Calculated properties

| compound | symmetry | system | theory | result |
|---|---|---|---|---|
| Hf2V3Pt | R-3m | +1.5% uniaxial strain along [0001], other dimensions held | PBEsol | density of states within about 0.2 eV of the Fermi level 0.801 states/eV per atom; energy relative to the unstrained cell 3.498 meV/atom; uniaxial stress, positive in tension 4.745 GPa |
| Mg3Zn3S5Se | P3m1 | - | AK13 | hole mass (harmonic mean over directions) 0.587 m_e |